DFT results

P2SSe2 [#12]
functional: r²SCAN+D3(BJ)
volume: 22.0 Å³/atom

AgY4Ga3 [#123]
functional: PET-OMat-S (machine-learned potential)
remark: without LO-TO splitting
top optical phonon: 193 cm-1

PbGe2Si5 [#25]
functional: MACE-MPA-0 (machine-learned potential)
bulk modulus: 67 GPa

KLiZnS2 [#119]
functional: HSE06+BSE
refractive index at 589 nm with excitons: 2.300

Ag2CdSe4 [#88], at 4 GPa
functional: HSE06 hybrid DFT
remark: doubtful: the cell's symmetry or starting geometry may have kept it from a lower structure
volume: 21.6 Å³/atom

ScZrN2 [P4/mmm], -0.5% uniaxial strain along [110]
functional: GGA-PBEsol
lowest optical phonon at the zone centre (negative if imaginary): 245.8 cm⁻¹

SrZn2GaSi [I4mm]
functional: GGA-PBEsol
lowest optical phonon at the zone centre (negative if imaginary): 80.69 cm⁻¹

In4AsSb3 [#25]
functional: GGA-PBEsol
energy of formation: -0.09 eV/atom

Co4Rh [#87]
functional: r2SCAN meta-GGA
net moment: 1.72 μB/atom

WCo2 [#71]
functional: GGA-PBEsol
lowest optical phonon at the zone centre (negative if imaginary): 137.2 cm⁻¹

Cd3Mg2SeTe4 [R3m]
functional: HSE06 hybrid DFT
computed smallest direct gap: 1.617 eV

PtBiTe [Pmn21], +2.4% uniaxial strain along [001]
functional: r2SCAN meta-GGA
lattice constant a: 4.235 Å
lattice constant b: 5.495 Å
lattice constant c: 6.865 Å
density: 11.05 g/cm³
mean distance to the nearest neighbour: 2.768 Å
shortest distance from Pt to its first shell of neighbours: 2.758 Å
lab value: unstrained PtBiTe (maslovite, Pa-3): density 11.81 g/cm³

SnSi11 [#156]
functional: GGA-PBEsol
elastic Debye temperature: 504.8 K

GaAlInB2N5 [#8]
functional: r2SCAN meta-GGA
energy of formation: -0.63 eV/atom

ZnInGa [#129]
functional: HSE06 hybrid DFT
remark: without LO-TO splitting
top optical phonon: 157 cm-1

Mg2CuAlSe4 [#121], -1.5% biaxial strain in the (100) plane
functional: HSE06 hybrid DFT
computed band gap: 2.75 eV